crystal	symmetry	theory	remark	result
Ti4Mo3Pd	Pmmm	r2SCAN meta-GGA	-	elastic stiffness constant C11 254 GPa; elastic stiffness constant C12 137 GPa; elastic stiffness constant C13 143 GPa; elastic stiffness constant C22 242 GPa; elastic stiffness constant C23 151 GPa; elastic stiffness constant C33 260 GPa
AgSnF6	P-1	r2SCAN meta-GGA	-	elastic stiffness constant C45 -0.8 GPa; elastic stiffness constant C46 7.1 GPa; elastic stiffness constant C56 12.8 GPa
Al3Te4	R-3m	r2SCAN+rVV10	-	elastic stiffness constant C11 95.5 GPa; elastic stiffness constant C12 35.1 GPa; elastic stiffness constant C13 14.3 GPa; elastic stiffness constant C33 43.0 GPa; elastic stiffness constant C44 11.9 GPa; elastic stiffness constant C14 -1.1 GPa
Er(SO4)(OH)	P21/c	r2SCAN meta-GGA	-	elastic stiffness constant C44 43.0 GPa; elastic stiffness constant C55 37.9 GPa; elastic stiffness constant C66 55.4 GPa; elastic stiffness constant C15 -5.2 GPa; elastic stiffness constant C25 2.9 GPa; elastic stiffness constant C35 0.2 GPa
Cu3Mo2O8(OH)2	P21/c	r2SCAN meta-GGA	-	elastic stiffness constant C46 3.8 GPa
Sr2DyNbO6	P21/c	r2SCAN meta-GGA	-	elastic stiffness constant C46 6.6 GPa
Y6C3S2	C2/m	r2SCAN meta-GGA	-	elastic stiffness constant C11 188 GPa; elastic stiffness constant C12 49.5 GPa; elastic stiffness constant C13 47.9 GPa; elastic stiffness constant C22 191 GPa; elastic stiffness constant C23 49.0 GPa; elastic stiffness constant C33 160 GPa
K3FeO3	C2/m	r2SCAN+U	-	elastic stiffness constant C44 18.1 GPa; elastic stiffness constant C55 29.1 GPa; elastic stiffness constant C66 13.5 GPa; elastic stiffness constant C15 -5.2 GPa; elastic stiffness constant C25 -1.2 GPa; elastic stiffness constant C35 2.7 GPa
TaMoS4	Pm	r2SCAN+rVV10	-	elastic stiffness constant C46 3.1 GPa
Y3Ga5SiO14	P3	r2SCAN meta-GGA	-	elastic stiffness constant C11 187 GPa; elastic stiffness constant C12 119 GPa; elastic stiffness constant C13 103 GPa; elastic stiffness constant C33 313 GPa; elastic stiffness constant C44 35.5 GPa; elastic stiffness constant C14 6.9 GPa
Sr2Pd3Si2	C2/m	r2SCAN meta-GGA	-	elastic stiffness constant C44 26.9 GPa; elastic stiffness constant C55 28.5 GPa; elastic stiffness constant C66 17.2 GPa; elastic stiffness constant C15 -13.3 GPa; elastic stiffness constant C25 -7.6 GPa; elastic stiffness constant C35 13.9 GPa
Ag5VO4F2	Amm2	r2SCAN meta-GGA	elastically unstable	elastic stiffness constant C11 146 GPa; elastic stiffness constant C12 59.2 GPa; elastic stiffness constant C13 81.2 GPa; elastic stiffness constant C22 65.8 GPa; elastic stiffness constant C23 58.5 GPa; elastic stiffness constant C33 103 GPa